Calculated properties

Within PET-OMAD-S (machine-learned potential), CuAu-ordered InGaP2 (P-4m2) is found to have an enthalpy of mixing ΔH_mix from the F-43m end members InP and GaP of 21.92 meV atom⁻¹.

Within DFT (LDA), luzonite-type InGa3P4 (P-43m, No. 215) (remark: doubtful: it includes the strain energy of another functional's geometry) is found to have an enthalpy of mixing ΔH_mix from the F-43m end members InP and GaP of 22.00 meV atom⁻¹.